crystal; system; theory; shortest Cl(ads)–Cl(surf) bond [Å]
atomic Cl adsorbed on chlorinated monoclinic HfO2(-111), with 2.3 terminal Cl and 6.9 bridging Cl per nm²; adsorbate loading of 0.76 per nm²; r2SCAN+rVV10; 2.63